Simulation summary

With LDA+U, we obtain for Cu3InO6Sc2 (space group C2/m) a mixing enthalpy with respect to R-3m ScCuO2 and R-3m InCuO2 of 25.04 meV atom⁻¹.